Computed values

sulvanite Cu3NbS4 [P-43m] / MACE-MPA-0+D3(BJ) (machine-learned potential) / formation energy: -0.59 eV per atom